Calculated properties

the reaction Al(acac)(CH3)* → Al(acac)* + CH3* on Mo(321) (acac: acetylacetonate) was studied in harmonic transition-state theory on rev-vdW-DF2 (remark: this method missed its lab check on barriers), where its log10 k<sub>fwd</sub> (s⁻¹) at 200 °C equals 10.6, its log10 k<sub>fwd</sub> (s⁻¹) at 300 °C equals 11.0, its log10 k<sub>fwd</sub> (s⁻¹) at 400 °C equals 11.2 and its log10 k<sub>b</sub> (s⁻¹ per site, unit coverages) at 300 °C equals 5.5. the reaction MoH2Cp2* → MoHCp2* + H* on Si-terminated tetragonal MoSi2(112) precovered with 15.7 Si per nm² (slab cell with a surface area of 1.65 nm²) was studied in harmonic transition-state theory on RPBE//rev-vdW-DF2 (remark: the surface itself rearranges; the layer rearranges into a lower form than its reference; an adsorbed state may be short-lived; the barrier may be far too high, as the path may not begin at the reactant's lowest pose; the search may have missed a lower arrangement of the layer; the layer is metastable; may be too fast, as any rise to the separated fragments isn't counted), where its log10 k<sub>fwd</sub> (s⁻¹) at 200 °C equals -1.2, its log10 k<sub>fwd</sub> (s⁻¹) at 300 °C equals 1.3 and its log10 k<sub>fwd</sub> (s⁻¹) at 400 °C equals 3.0. Within harmonic transition-state theory on r2SCAN+rVV10//rev-vdW-DF2, the reaction SiH2Cl2* → SiH2Cl* + Cl* on Ni/Si-terminated NiSi(111) precovered with 1.9 acac per nm² (1.54 nm² cell, acac: acetylacetonate) (remark: the same calculation in rev-vdW-DF2 missed its lab check on clean surfaces' barriers) is found to have a log10 k<sub>fwd</sub> (s⁻¹) at 200 °C of 10.8, a log10 k<sub>fwd</sub> (s⁻¹) at 300 °C of 11.0, a log10 k<sub>fwd</sub> (s⁻¹) at 400 °C of 11.2, a log10 k<sub>b</sub> (s⁻¹ per site, unit coverages) at 300 °C of 1.2 and a log10 of the probability of reaction per impinging gas molecule at 300 °C, provided the layer does not block it of -0.3. Within harmonic transition-state theory on rev-vdW-DF2, the elementary step NbCl<sub>2</sub>(ads) + H(ads) → NbCl(ads) + HCl(ads) on the Si-terminated (10-12) surface of NbSi<sub>2</sub> (remark: this method missed its lab check on barriers; the surface itself rearranges) is found to have a log10 of the site-normalized forward rate constant in s⁻¹ at unit coverages, 200 °C of -2.8, a log10 of the site-normalized forward rate constant in s⁻¹ at unit coverages, 300 °C of 0.2 and a log10 of the site-normalized forward rate constant in s⁻¹ at unit coverages, 400 °C of 2.3. the reaction CH3O* → HCHO* + H* on Sc/Si-terminated ScSi(010) (axes c < a < b) was studied in harmonic transition-state theory on r2SCAN+rVV10//rev-vdW-DF2 (remark: the same calculation in rev-vdW-DF2 missed its lab check on barriers), where its log10 k<sub>fwd</sub> (s⁻¹) at 200 °C equals -0.1, its log10 k<sub>fwd</sub> (s⁻¹) at 300 °C equals 2.1, its log10 k<sub>fwd</sub> (s⁻¹) at 400 °C equals 3.6 and its log10 k<sub>b</sub> (s⁻¹ per site, unit coverages) at 300 °C equals 5.9. the reaction HCOOH* → HCOO* + H* on Rh(111) precovered with 6.0 CO per nm² (1.01 nm² cell) was studied in harmonic transition-state theory on rev-vdW-DF2 (remark: this method missed its lab check on clean surfaces' barriers), where its log10 k<sub>fwd</sub> (s⁻¹) at 200 °C equals 7.9, its log10 k<sub>fwd</sub> (s⁻¹) at 300 °C equals 8.6, its log10 k<sub>fwd</sub> (s⁻¹) at 400 °C equals 9.2 and its log10 k<sub>b</sub> (s⁻¹ per site, unit coverages) at 300 °C equals 5.3. the step in which adsorbed Ir(CH<sub>2</sub>CHCH<sub>2</sub>)<sub>3</sub> and adsorbed H react to give adsorbed Ir(CH<sub>2</sub>CHCH<sub>2</sub>)<sub>2</sub> and adsorbed CH<sub>3</sub>CHCH<sub>2</sub> on Al/Ir-terminated IrAl(110) was studied in harmonic transition-state theory on optB88-vdW//rev-vdW-DF2 (remark: the same calculation in rev-vdW-DF2 missed its lab check on barriers; only an estimate, as no saddle converged), where its log10 of the site-normalized forward rate constant in s⁻¹ at unit coverages, 200 °C equals 3.0, its log10 of the site-normalized forward rate constant in s⁻¹ at unit coverages, 300 °C equals 4.8 and its log10 of the site-normalized forward rate constant in s⁻¹ at unit coverages, 400 °C equals 6.0. Within harmonic transition-state theory on rev-vdW-DF2, cyclo[CCHCH(O)CHCH]* + O* → cyclo[CCCH(O)CHCH]* + OH* on Ru(10-11) (remark: this method missed its lab check on barriers; the barrier may be too low, as DFT didn't follow the whole path) is found to have a log10 of the site-normalized forward rate constant in s⁻¹ at unit coverages, 200 °C of -4.1, a log10 of the site-normalized forward rate constant in s⁻¹ at unit coverages, 300 °C of -1.1, a log10 of the site-normalized forward rate constant in s⁻¹ at unit coverages, 400 °C of 1.0 and a log10 k<sub>b</sub> (s⁻¹ per site, unit coverages) at 300 °C of 6.2. Within harmonic transition-state theory on RPBE//rev-vdW-DF2, the elementary step SiH<sub>4</sub>(ads) + F(ads) → SiH<sub>3</sub>(ads) + HF(ads) on the Si-terminated (110) surface of Mo<sub>3</sub>Si is found to have a log10 of the site-normalized forward rate constant in s⁻¹ at unit coverages, 200 °C of -3.6, a log10 of the site-normalized forward rate constant in s⁻¹ at unit coverages, 300 °C of -0.7, a log10 of the site-normalized forward rate constant in s⁻¹ at unit coverages, 400 °C of 1.4 and a log10 k<sub>b</sub> (s⁻¹ per site, unit coverages) at 300 °C of 8.0. Within harmonic transition-state theory on rev-vdW-DF2, the Cl-transfer step from adsorbed BCl<sub>3</sub> to the Ni(111) surface, BCl<sub>3</sub>* → BCl<sub>2</sub>* + Cl* (remark: this method missed its lab check on barriers) is found to have a log10 k<sub>fwd</sub> (s⁻¹) at 200 °C of 12.0, a log10 k<sub>fwd</sub> (s⁻¹) at 300 °C of 12.1, a log10 k<sub>fwd</sub> (s⁻¹) at 400 °C of 12.2, a log10 k<sub>b</sub> (s⁻¹ per site, unit coverages) at 300 °C of 5.4 and a common logarithm of the reaction probability per molecule striking the surface from the gas at 300 °C of 0.0. Within harmonic transition-state theory on r2SCAN+rVV10//rev-vdW-DF2, the SiCl<sub>3</sub>CH<sub>2</sub>CHCH<sub>2</sub>* → CH<sub>2</sub>CHCH<sub>2</sub>* + SiCl<sub>3</sub>* reaction on silicon-terminated PtSi(011) (axes b < a < c) (remark: the same calculation in rev-vdW-DF2 missed its lab check on barriers; a lower path, on which other bonds change too, may exist) is found to have a log10 k<sub>fwd</sub> (s⁻¹) at 200 °C of -4.1, a log10 k<sub>fwd</sub> (s⁻¹) at 300 °C of -1.0, a log10 k<sub>fwd</sub> (s⁻¹) at 400 °C of 1.1, a log10 k<sub>b</sub> (s⁻¹ per site, unit coverages) at 300 °C of -6.5 and a common logarithm of the reaction probability per molecule striking the surface from the gas at 300 °C of -2.3. H atom transfer from adsorbed CH<sub>3</sub>NCNCH<sub>3</sub> to the Si-terminated CoSi<sub>2</sub>(111) surface, leaving CH<sub>3</sub>NCNCH<sub>2</sub>* was studied in harmonic transition-state theory on optB88-vdW//rev-vdW-DF2 (remark: the same calculation in rev-vdW-DF2 missed its lab check on barriers), where its log10 k<sub>fwd</sub> (s⁻¹) at 200 °C equals -2.8, its log10 k<sub>fwd</sub> (s⁻¹) at 300 °C equals -0.1, its log10 k<sub>fwd</sub> (s⁻¹) at 400 °C equals 1.9, its log10 k<sub>b</sub> (s⁻¹ per site, unit coverages) at 300 °C equals 6.8 and its common logarithm of the reaction probability per molecule striking the surface from the gas at 300 °C equals 0.0.